DFT-PBEsol predicts that orthorhombic NbAl (Cmmm) has a volume of 16.4 Å3/atom.
DFT-PBEsol gives In3AlNP3 (Cm) an E_f of -0.17 eV atom⁻¹.